DFT results

Within r2SCAN, a (110)-oriented monoclinic hafnium(IV) oxide surface (slab thickness = 10.8 Å) is found to have a CBM depth below vacuum of 1.7 eV. Experiment gives HfO2 (phase not stated) an electron affinity of 2.7 eV. a (11-20)-oriented Cd5S3Te2 surface (#160) (slab thickness = 8.6 Å) was studied in optPBE-vdW, where its CBM depth below vacuum equals 4.4 eV.